At the DFT (r2SCAN) level, zinc blende stannous telluride (remark: doubtful: it includes the strain energy of another functional's geometry) shows an E − E(Cmcm) of 282.3 meV atom⁻¹.
At the DFT (r2SCAN) level, NaNbO3 in R3c shows an E − E(Cmcm) of -9.95 meV atom⁻¹.
According to PET-MAD-S 1.6 (machine-learned potential), hexagonal lead monoselenide in P6₃/mmc (remark: doubtful: it includes the strain energy of another functional's geometry) has an E − E(Cmcm) of -4.70 meV atom⁻¹.